Computed values

saddle point for the gas-phase Pt(CH3)F5 + Al(CH3)3 → Pt(CH3)2F4 + Al(CH3)2F ligand-exchange reaction, triplet path / ωB97X-D3(BJ) / imag. freq. (abs. value): 71 cm^-1 / Hirshfeld fragment charge (first reactant): -0.32 e / summed atomic spin populations Σρ_spin of the reactant 1 fragment: 1.03
gas-phase protonolysis TS for Si(CH3)4 + CH3SH → Si(CH3)3(SCH3) + CH4, singlet path / ωB97X-D3(BJ) / imag. freq. (abs. value): 886 cm^-1 / internuclear distance R(Si–H) of the additional bond between the two reactant fragments: 1.81 Å / Mayer bond order for the additional inter-reactant Si-H bond: 0.18 / Hirshfeld fragment charge (first reactant): 0.20 e
gas-phase protonolysis TS for TiI4 + HBr → TiBrI3 + HI, singlet path / ωB97X-D3(BJ) / imag. freq. (abs. value): 562 cm^-1 / Hirshfeld fragment charge (first reactant): 0.00 e
transition state of the gas-phase protolysis TaH2Cp2Cl + HCl → TaHCp2Cl2 + H2, singlet path / ωB97X-D3(BJ) / imag. freq. (abs. value): 186 cm^-1 / internuclear distance R(Ta–H) of the additional bond between the two reactant fragments: 2.15 Å / Mayer bond order for the additional inter-reactant Ta-H bond: 0.20 / Hirshfeld fragment charge (first reactant): 0.36 e